Calculated properties

## ZnGaInO<sub>4</sub> [#160], +1.5% [1-100] uniaxial strain
PET-OMat-S (machine-learned potential) results
E(ε) − E(0): 1.251 meV/atom
longitudinal stress in uniaxial tension (+) or compression (−): 2.217 GPa

## zinc-blende SiC, +3% [110] uniaxial strain
HSE06@PBE results
computed E<sub>g</sub> (direct): 5.475 eV
expt.: unstrained SiC (3C, F-43m): smallest direct gap = 6.0 eV (298 K)